Q: What does r2SCAN+SOC give for Pt2CuAu in I4/mmm (on the lattice of Pt2CuZn)?
A: The density of states N(E) averaged over approximately E$_{F}$ ± 0.2 eV is 0.830 states/eV per atom and the mean Fermi speed is 3.408 10⁵ m/s.